We ran r²SCAN+rVV10 on Tl₄Y₃InS₈ in #166 and found that its field gradient Vzz (Y) is 2.10 ×10²¹ V/m², its field gradient's asymmetry (Y) is 0.13, its field gradient Vzz (In) is 0.32 ×10²¹ V/m², its field gradient's asymmetry (In) is 0.00, its quadrupole coupling size (In) is 5.95 MHz and its highest NQR line (In) is 0.991 MHz.
When Li₂AgPaCl₈ in #2 is calculated with r²SCAN+rVV10, the field gradient Vzz (Li) is 0.095 ×10²¹ V/m², the field gradient's asymmetry (Li) is 0.64, the quadrupole coupling size (Li) is 0.091 MHz, the highest NQR line (Li) is 0.049 MHz, the field gradient Vzz (Ag) is -15.0 ×10²¹ V/m² and the field gradient's asymmetry (Ag) is 0.35.
When La₂RuIr₃Sb₄ in #115 is calculated with DFT (r2SCAN), the field gradient Vzz (La) is 3.04 ×10²¹ V/m², the field gradient's asymmetry (La) is 0.03, the quadrupole coupling size (La) is 15.1 MHz, the highest NQR line (La) is 3.25 MHz, the field gradient Vzz (Ru) is -7.59 ×10²¹ V/m² and the field gradient's asymmetry (Ru) is 0.00.
We ran DFT (r2SCAN) on NbVO₅ in #62 and found that its field gradient Vzz (Nb) is 0.58 ×10²¹ V/m², its field gradient's asymmetry (Nb) is 0.53, its quadrupole coupling size (Nb) is 4.49 MHz, its highest NQR line (Nb) is 0.732 MHz, its field gradient Vzz (V) is -1.02 ×10²¹ V/m² and its field gradient's asymmetry (V) is 0.49.
We ran DFT (r2SCAN) on Tl₂Ag₅F₁₂ in #2 and found that its field gradient Vzz (Tl) is -8.70 ×10²¹ V/m² and its field gradient's asymmetry (Tl) is 0.61.
We ran DFT (r2SCAN) on NbCu₂Zn in #123 and found that its field gradient Vzz (Nb) is -2.56 ×10²¹ V/m², its field gradient's asymmetry (Nb) is 0.00, its quadrupole coupling size (Nb) is 19.8 MHz, its highest NQR line (Nb) is 3.30 MHz, its field gradient Vzz (Cu) is -0.17 ×10²¹ V/m² and its field gradient's asymmetry (Cu) is 0.00.
We ran r²SCAN+rVV10 on K₈AlSb₄ in #227 and found that its field gradient Vzz (Al) is 0.00 ×10²¹ V/m², its field gradient Vzz (Sb) is 16.8 ×10²¹ V/m², its field gradient's asymmetry (Sb) is 0.00, its quadrupole coupling size (Sb) is 220 MHz and its highest NQR line (Sb) is 66.1 MHz.
We ran r²SCAN+U on Li₆CuB₄O₁₀ in #2 and found that its field gradient Vzz (Cu) is -11.5 ×10²¹ V/m², its field gradient's asymmetry (Cu) is 0.03, its quadrupole coupling size (Cu) is 61.0 MHz and its highest NQR line (Cu) is 30.5 MHz.
When InHfRuO₆ in #102 is calculated with DFT (r2SCAN), the field gradient Vzz (In) is 4.86 ×10²¹ V/m², the field gradient's asymmetry (In) is 0.09, the quadrupole coupling size (In) is 90.8 MHz, the highest NQR line (In) is 15.1 MHz, the field gradient Vzz (Hf) is 11.2 ×10²¹ V/m² and the field gradient's asymmetry (Hf) is 0.35.
We ran DFT (r2SCAN) on Sr₂Ir₃Sn in #166 and found that its field gradient Vzz (Sr) is -0.57 ×10²¹ V/m², its field gradient's asymmetry (Sr) is 0.00, its quadrupole coupling size (Sr) is 4.24 MHz, its highest NQR line (Sr) is 0.706 MHz, its field gradient Vzz (Sn) is -8.21 ×10²¹ V/m² and its field gradient's asymmetry (Sn) is 0.00.
When SrRhC2 in Amm2 is calculated with DFT (r2SCAN), the field gradient Vzz (C) is -3.51 ×10²¹ V/m² and the field gradient's asymmetry (C) is 0.38.
When reidite (ZrSiO₄) in #88 is calculated with DFT (r2SCAN), the field gradient Vzz (O) is 6.31 ×10²¹ V/m², the field gradient's asymmetry (O) is 0.92, the quadrupole coupling size (O) is 3.90 MHz and the highest NQR line (O) is 1.05 MHz.